PET-MAD-S 1.6 (machine-learned potential) gives simple cubic Bi [Pm-3m] a Hill shear modulus of 23.43 GPa, a VRH Young's modulus of 60.19 GPa, an elastic modulus C<sub>11</sub> of 118.5 GPa, an elastic modulus C<sub>12</sub> of 10.44 GPa, an elastic modulus C<sub>44</sub> of 12.34 GPa and a ν<sub>H</sub> of 0.284. As measured, Bi (R-3m) has a shear modulus of 12 GPa, a Young's modulus of 31.7 GPa (298 K) and a Poisson's ratio of 0.33 (293 K, isotropic solid).

MACE-MPA-0 (machine-learned potential) predicts that tetragonal ordered Ba<sub>0.5</sub>Ca<sub>0.5</sub>SnO<sub>3</sub> [P4/mmm] has a Hill shear modulus of 80.13 GPa, a VRH Young's modulus of 202.3 GPa, an elastic modulus C<sub>11</sub> of 262.8 GPa, an elastic modulus C<sub>12</sub> of 87.45 GPa, an elastic modulus C<sub>13</sub> of 77.54 GPa and an elastic modulus C<sub>33</sub> of 266.6 GPa.